Calculated properties

* TiNI/TiN(100) with mixed N/Ti termination: rev-vdW-DF2 shortest adsorbate-to-substrate Ti–N bond distance 1.94 angstrom, shortest Ti-Ti bond length at the adsorbate/surface interface 2.74 angstrom, shortest adsorbate-to-substrate I–Ti bond distance 3.10 angstrom, shortest adsorbate-to-substrate N–Ti bond distance 1.85 angstrom, adsorbate Ti–I bond length 2.74 angstrom, adsorbate Ti–N bond length 1.77 angstrom